{"compound": "Pd4Ga3", "space_group": "R-3", "method": "r²SCAN", "unscreened intraband plasma energy [eV]": 4.02, "smallest principal value of unscreened ħω_p [eV]": 3.61, "−ε′/ε″ (633 nm)": 0.47, "solar energy absorption of an opaque layer [%]": 37, "visible light transmittance of a 10 nm film [%]": 30, "width of the hyperbolic frequency range [eV]": 0.00}
{"compound": "tetragonal Ga2RhV", "space_group": "P4/mmm, No. 123", "method": "r²SCAN", "unscreened intraband plasma energy [eV]": 2.94, "lowest plasmon energy ħω_pl [eV]": 18.66, "solar energy absorption of an opaque layer [%]": 45, "visible light transmittance of a 10 nm film [%]": 22, "width of the hyperbolic frequency range [eV]": 0.00, "mean imaginary dielectric constant ε₂ due to interband transitions at wavelengths of 800 to 2500 nm": 31}
{"compound": "tetragonal SnAlGa5", "space_group": "P4/mmm, No. 123", "method": "r²SCAN", "unscreened intraband plasma energy [eV]": 8.72, "smallest principal value of unscreened ħω_p [eV]": 8.26, "lowest plasmon energy ħω_pl [eV]": 13.80, "−ε′/ε″ (633 nm)": 2.3, "solar energy absorption of an opaque layer [%]": 12, "visible light transmittance of a 10 nm film [%]": 10}
{"compound": "hexagonal In3PdIr2Y3", "space_group": "P-62m, No. 189", "method": "r²SCAN", "unscreened intraband plasma energy [eV]": 3.92, "smallest principal value of unscreened ħω_p [eV]": 3.12, "lowest plasmon energy ħω_pl [eV]": 13.74, "solar energy absorption of an opaque layer [%]": 41, "visible light transmittance of a 10 nm film [%]": 27, "width of the hyperbolic frequency range [eV]": 0.00}
{"compound": "Mg2HfIr3", "space_group": "Cmmm", "method": "r²SCAN", "unscreened intraband plasma energy [eV]": 5.69, "lowest plasmon energy ħω_pl [eV]": 18.52, "−ε′/ε″ (633 nm)": 0.27, "solar energy absorption of an opaque layer [%]": 41, "visible light transmittance of a 10 nm film [%]": 28, "width of the hyperbolic frequency range [eV]": 0.00}
{"compound": "tetragonal AlGa9In2", "space_group": "P4/mmm, No. 123", "method": "r²SCAN", "unscreened intraband plasma energy [eV]": 8.32, "smallest principal value of unscreened ħω_p [eV]": 5.70, "lowest plasmon energy ħω_pl [eV]": 13.19, "−ε′/ε″ (633 nm)": 2.0, "solar energy absorption of an opaque layer [%]": 11, "visible light transmittance of a 10 nm film [%]": 9}
{"compound": "cubic ZnIrFeTa", "space_group": "F-43m, No. 216", "method": "r²SCAN", "unscreened intraband plasma energy [eV]": 2.08, "lowest plasmon energy ħω_pl [eV]": 16.26, "solar energy absorption of an opaque layer [%]": 47, "visible light transmittance of a 10 nm film [%]": 25, "mean imaginary dielectric constant ε₂ due to interband transitions at wavelengths of 800 to 2500 nm": 37}
{"compound": "Ca2Sc4As3O2", "space_group": "I4/mmm", "method": "r²SCAN", "unscreened intraband plasma energy [eV]": 2.61, "smallest principal value of unscreened ħω_p [eV]": 0.81, "lowest plasmon energy ħω_pl [eV]": 9.21, "solar energy absorption of an opaque layer [%]": 67, "visible light transmittance of a 10 nm film [%]": 69, "width of the hyperbolic frequency range [eV]": 0.12}